{"formula": "3C-GeC", "xc": "r²SCAN", "V/N [Å³/atom]": 11.9}
{"formula": "3R-AgAlO₂", "case": "neutral O vacancy defect (v_O), O-rich", "xc": "r²SCAN", "energy of formation [eV]": 5.01}